Simulation summary

Crystal & Space group & Method & Bulk modulus [GPa] \\
\hline
PtGe$_{2}$ (platinum digermanide) & No. 58 & DFT-r2SCAN & 127 \\
CuPS & No. 62 & r2SCAN+rVV10 & 93 \\
Li$_{4}$ScPd$_{3}$ & No. 71 & DFT-r2SCAN & 56 \\
La$_{2}$WO$_{6}$ & No. 31 & DFT-r2SCAN & 129 \\
Ca$_{4}$Se$_{3}$ & No. 166 & r2SCAN+rVV10 & 42 \\
Mn$_{3}$Se$_{2}$S$_{4}$ & No. 61 & DFT-r2SCAN & 62 \\
NbAu$_{3}$ & No. 139 & r2SCAN+rVV10 & 195 \\
Ba$_{2}$LaMn$_{3}$O$_{7}$ & No. 47 & DFT-r2SCAN & 122 \\